formula & system & functional & remark & energy of reaction with all species adsorbed separately [eV] \\
\hline
bond scission NH$_3$* → NH$_2$* + H* on Mo(110) bearing 1.1 coadsorbed toluene per nm² & 1.75 nm² cell & optB88-vdW//rev-vdW-DF2 & not checked against measurements & -0.93 \\
NiN* → Ni* + N* on Al-terminated NiAl(100) & - & r²SCAN+rVV10//rev-vdW-DF2 & this method puts whole depositions too far uphill & -0.99 \\
reaction CuO(cod)* → CuO* + cod* on Cu(111) & cod: 1,5-cyclooctadiene & RPBE//rev-vdW-DF2 & this method puts whole depositions too far uphill & 1.11 \\
the reaction Hf(N(CH3)2)3* → Hf(N(CH3)2)2* + N(CH3)2* on Si-terminated HfSi(210) (axes b < c < a) & - & RPBE//rev-vdW-DF2 & this method puts whole depositions too far uphill & 0.78 \\